beta-Si3N4 (P63/m), +2% biaxial strain in the (11-20) plane by DFT (PBEsol) -> orientationally averaged effective hole mass (harmonic average) 0.992 m_0, ⟨σ∥⟩ (tension positive) 8.970 GPa